Calculated properties

Calculations on Y2CuSe(100) [Cmcm] (3.9 Å film) with vdW-DF3-opt1 (remark: doubtful: it includes the strain energy of another functional's geometry) yield a surface energy of 1.34 J/m².

With DFT-r2SCAN, we obtain for Al substituting for Ga in AuGa [Pnma] (1 in 16) a density of states within about 0.4 eV of the Fermi level of 0.254 states/eV per atom.

Calculations on VMoO5 [P4/n] with WC (remark: doubtful) yield a net magnetic moment of 0.09 μB per atom.

Calculations on the point defect Cd_{Tl} in K2TlInO4 [P2/m] (1 in 6) with DFT-PBEsol yield a substitution energy of 0.63 eV.

With DFT-HSE06, we obtain for NbGe(001) [P213] (15.3 Å film) a work function of 4.11 eV.

Calculations on Zr4N4BrClI2 [Fmm2] with BEEF-vdW yield a mean electron effective mass of 0.47 electron masses.

Calculations on the (10-10) surface of CsIBr2 [R-3m] (3.7 Å film) with r²SCAN+D4+SOC (remark: doubtful: a label or description may not fit the structure that was computed) yield an ionization potential of 6.48 eV.

Calculations on CsTiTe2 [C2/c] with r²SCAN+rVV10 yield a formation energy of -1.09 eV per atom.

Calculations on a thin film exposing the (001) face of ZnWO4 (about 8 Å thick ({101} on the underlying tetragonal axes), with S for the outermost O) with DFT-PBEsol yield an ionization potential of 6.64 eV.

With DFT-r2SCAN, we obtain for Si3GeC6 [Cm] a formation energy of 0.27 eV per atom.

With SOGGA, we obtain for the point defect O_{C} in La3Rh2C2N3 [I4/mmm] (1 in 10) (remark: doubtful: it includes the strain energy of another functional's geometry) a substitution energy of -0.07 eV.

With BLYP, we obtain for SrCaMgAsSb(100) [Cmc21] (9.0 Å film) a calculated band gap of 0.78 eV.

With HISS, we obtain for the (001) surface of Mg2PdSn2 [I41/amd] (19.6 Å film) a calculated band gap of 0.00 eV.

With HISS, we obtain for GdCo2B2 [I4/mmm] a calculated band gap of 0.00 eV.

With DFT-HSE06, we obtain for La6SbTe3S2 [C2/m] (remark: doubtful: it includes the strain energy of another functional's geometry) a formation energy of -1.94 eV per atom.

With DFT-HSE06, we obtain for Mg2Zn5CdSe8 [I-4m2] (far pair) a calculated widest gap near the Fermi level of 2.465 eV, a calculated gap between filled and empty levels of 2.465 eV and an interaction energy of the pair (negative for attraction) of -0.029 eV.